When an electron trapped by its own lattice distortion in Na14Mg2Te9 (P-3) is calculated with r²SCAN+rVV10 (remark: no self-trapped carrier was found), the trapping energy is 0.00 eV. When the (100) surface of Mg13Al14 (Im-3m) (ending in Mg5Al4 over 4 Mg and, on the other side, ending in 4 Mg over 4 Al) is calculated with DFT (r2SCAN), the mean surface energy is 0.84 J/m² and the mean tensile surface stress averaged over directions is 0.9 N/m. We ran r²SCAN with HSE06 band edges on MgB7 (Imma) and found that its p type limit above valence band is 0.06 eV and its n type limit below conduction band is 0.25 eV. When oxygen-site fluorine in SrLaInO4 (Pca2_1) (4a (0.17, 0.78, 0.08), allowed μi giving the lowest defect ΔHf) is calculated with r²SCAN with HSE06 band edges (remark: further charges may be stable), the formation energy with Fermi level at valence band top (charge +1) is -1.89 eV and the formation energy with Fermi level at valence band top (charge -1) is 5.48 eV.